Simulation summary

r²SCAN gives tetragonal magnesium gallium aluminum oxide (MgGaAlO4) in P4122 (at 300 K) a phonon frequency below which 50% of the heat is carried of 78 cm-1 and a phonon frequency below which 90% of the heat is carried of 149 cm-1.